First-principles data

reaction Ru(tmm)(CO)3* → Ru(CH2C(CH)CH2)(CO)3* + H* on Ru(10-15) precovered with 8.9 CO per nm², 1.69 nm² cell, tmm: trimethylenemethane | harmonic transition-state theory on optB88-vdW//rev-vdW-DF2 (remark: the same calculation in rev-vdW-DF2 missed its lab check on clean surfaces' barriers; may be too fast, as any rise to the separated fragments isn't counted) | log10(s_r) at 300 °C, with s_r the reactive sticking coefficient without blocking by the layer 0.0
SiH3Cl* → SiH3* + Cl* step on TaSi2(10-12) with Si termination and 9.2 Cl per nm² preadsorbed, 1.53 nm² cell | harmonic transition-state theory on RPBE//rev-vdW-DF2 (remark: the layer has a lower arrangement that the search missed; the barrier may be too high, as the path starts above the reactants' lowest state; the surface itself rearranges; counts from the reactant's rearranged layer; the top may be too high, as its layer is in a higher form than the reactant's; may include a further rebuilding of the surface; the layer is metastable) | log10(s_r) at 300 °C, with s_r the reactive sticking coefficient without blocking by the layer -41.4
the reaction NiCp(NO)* → Ni(Cp)* + NO* on Al/Ni-terminated NiAl(110) precovered with 10.7 H per nm², 0.94 nm² cell | harmonic transition-state theory on optB88-vdW//rev-vdW-DF2 (remark: the same calculation in rev-vdW-DF2 missed its lab check on clean surfaces' barriers; the barrier may be too high, as the path starts above the reactants' lowest state; the layer rearranges into a higher form than its reference, and a lower one may exist; may be too fast, as any rise to the separated fragments isn't counted) | log10(s_r) at 300 °C, with s_r the reactive sticking coefficient without blocking by the layer 0.0
the reaction N2O* → N2* + O* on Mo(110) precovered with 4.5 N(CH3)2 per nm², 1.12 nm² cell | harmonic transition-state theory on rev-vdW-DF2 (remark: this method missed its lab check on clean surfaces' barriers; the barrier may be far too high, as the path may not begin at the reactant's lowest pose; the barrier may be far too high, as the top wasn't joined to the reactant; any barrier to entering the layer is left out; no saddle, as the path falls straight to the products) | log10(s_r) at 300 °C, with s_r the reactive sticking coefficient without blocking by the layer 0.0
formation of Co(PF3)4* and H* from CoH(PF3)4* on the Co/Si-terminated CoSi(100) slab with CH3 preadsorbed at a surface density of 5.1 nm⁻², 1.56 nm² cell | harmonic transition-state theory on optB88-vdW//rev-vdW-DF2 (remark: the same calculation in rev-vdW-DF2 missed its lab check on clean surfaces' barriers; the barrier may be too high, as the path starts above the reactants' lowest state; may be too fast, as any rise to the separated fragments isn't counted) | log10(s_r) at 300 °C, with s_r the reactive sticking coefficient without blocking by the layer -2.5
reaction Pt(CH3)3(Cp)* → Pt(CH3)2(Cp)* + CH3* on Si-terminated PtSi(011) (axes b < a < c) precovered with 3.8 N(CH3)2 per nm², 1.58 nm² cell | harmonic transition-state theory on RPBE//rev-vdW-DF2 (remark: may be too fast, as any rise to the separated fragments isn't counted) | log10(s_r) at 300 °C, with s_r the reactive sticking coefficient without blocking by the layer -22.9
Nb(CH2)(CH3)2Cl2–H bond-breaking step Nb(CH3)3Cl2* → Nb(CH2)(CH3)2Cl2* + H* on Si-terminated NbSi2(10-12) with 3.3 N(CH3)2 nm⁻² preadsorbed, 1.53 nm² cell | harmonic transition-state theory on RPBE//rev-vdW-DF2 (remark: the layer rearranges into a higher form than its reference, and a lower one may exist; the search may have missed a lower arrangement of the layer; may be too fast, as any rise to the separated fragments isn't counted) | log10(s_r) at 300 °C, with s_r the reactive sticking coefficient without blocking by the layer -30.4
CH3OH* decomposition to CH3O* and H* on the (111) face of rhodium carrying 1.3 acetylacetonate groups per square nanometer, 1.57 nm² cell, acac: acetylacetonate | harmonic transition-state theory on RPBE//rev-vdW-DF2 (remark: any barrier to entering the layer is left out) | log10(s_r) at 300 °C, with s_r the reactive sticking coefficient without blocking by the layer -10.3
reaction AlH(CH3)2* → AlH(CH3)* + CH3* on Al-terminated γ-TiAl(110) precovered with 3.7 CH3CH(CH3)O per nm², 1.37 nm² cell | harmonic transition-state theory on rev-vdW-DF2 (remark: this method missed its lab check on clean surfaces' barriers; the layer rearranges into a higher form than its reference, and a lower one may exist; the search may have missed a lower arrangement of the layer; the barrier may be far too high, as the top wasn't joined to the reactant; any barrier to entering the layer is left out; no saddle, as the path falls straight to the products; further bonds break past the saddle) | log10(s_r) at 300 °C, with s_r the reactive sticking coefficient without blocking by the layer -1.3
the reaction SiHCl3* → SiHCl2* + Cl* on Si-terminated tetragonal MoSi2(112) precovered with 6.5 Br per nm², 1.24 nm² cell | harmonic transition-state theory on RPBE//rev-vdW-DF2 (remark: the layer has a lower arrangement that the search missed; the barrier may be too high, as the path starts above the reactants' lowest state; the surface itself rearranges; counts from the reactant's rearranged layer; the top may be too high, as its layer is in a higher form than the reactant's) | log10(s_r) at 300 °C, with s_r the reactive sticking coefficient without blocking by the layer -38.2
elementary reaction SiH4* → SiH3* + H* on the Si-terminated (111) surface of C54-phase TiSi2 at a preadsorbed F coverage of 15.4 nm⁻², 1.36 nm² cell | harmonic transition-state theory on optB88-vdW//rev-vdW-DF2 (remark: the same calculation in rev-vdW-DF2 missed its lab check on clean surfaces' barriers; the layer has a lower arrangement that the search missed; the surface itself rearranges; counts from the reactant's rearranged layer; may include a further rebuilding of the surface; the barrier may be too low, as DFT didn't follow the whole path) | log10(s_r) at 300 °C, with s_r the reactive sticking coefficient without blocking by the layer -12.9
the reaction Ni(CH2CHCH2)(Cp)* → Ni(CH2CCH2)(Cp)* + H* on Ni-terminated δ-Ni2Si(100) (axes b < a < c) precovered with 1.9 CH2CHCH2 per nm², 1.05 nm² cell | harmonic transition-state theory on RPBE//rev-vdW-DF2 (remark: the layer rearranges into a higher form than its reference, and a lower one may exist; close to its periodic image, so may depend on the cell's size; DFT didn't follow the whole path; may be too fast, as any rise to the separated fragments isn't counted) | log10(s_r) at 300 °C, with s_r the reactive sticking coefficient without blocking by the layer -21.8
cleavage of adsorbed SiHCl3 to adsorbed SiHCl2 plus adsorbed Cl on Ni/Si-terminated NiSi(111) precovered to 1.9 dmap per nm², 1.54 nm² cell, dmap: 1-dimethylamino-2-propoxide | harmonic transition-state theory on RPBE//rev-vdW-DF2 (remark: the layer has a lower arrangement that the search missed; any barrier to entering the layer is left out; the saddle is mainly another motion than the bond's breaking) | log10(s_r) at 300 °C, with s_r the reactive sticking coefficient without blocking by the layer -16.6
the reaction Ir(EtCp)(chd)* → Ir(cyclo[C(CHCH3)CHCHCHCH])(chd)* + H* on Ir(211) precovered with 7.7 CO per nm², 1.82 nm² cell, chd: 1,3-cyclohexadiene | harmonic transition-state theory on optB88-vdW//rev-vdW-DF2 (remark: the same calculation in rev-vdW-DF2 missed its lab check on clean surfaces' barriers; the barrier may be far too high, as the path may not begin at the reactant's lowest pose; may be too fast, as any rise to the separated fragments isn't counted) | log10(s_r) at 300 °C, with s_r the reactive sticking coefficient without blocking by the layer -2.0
reaction Al(CH3)2Cl* → Al(CH3)Cl* + CH3* on Al-terminated RuAl(100) precovered with 2.5 acac per nm², 1.61 nm² cell, acac: acetylacetonate | harmonic transition-state theory on RPBE//rev-vdW-DF2 (remark: the saddle has no imaginary mode on a rigid slab; any barrier to entering the layer is left out; may be too fast, as any rise to the separated fragments isn't counted) | log10(s_r) at 300 °C, with s_r the reactive sticking coefficient without blocking by the layer -16.7